Calculated properties

Sc2Ge2Se2S3 (space group P3m1) | LDA (VWN) (remark: doubtful: it includes the strain energy of another functional's geometry) | Sc2Ge2Se5–Sc2Ge2S5 mixing energy (P-3m1 endmembers as reference): 11.16 meV/atom